Computed values

Q: What does r2SCAN+rVV10 give for the reaction [CHO2]* + MoCl5 → Cl* + [CHO2]MoCl4* at a full inhibitor layer of HCOOH (bound by HCOOH → CHO2* + ½ H2; 7.4 per nm²), less one molecule per cell, on pristine W(110) (1.48 nm² supercell)?
A: The Bader charge of the reacting W atom at the transition state is 0.31 e, the Bader charge of the reacting O atom at the transition state is -1.21 e, the Bader charge of the reacting Mo atom at the transition state is 1.95 e and the Bader charge of the reacting Cl atom at the transition state is -0.55 e.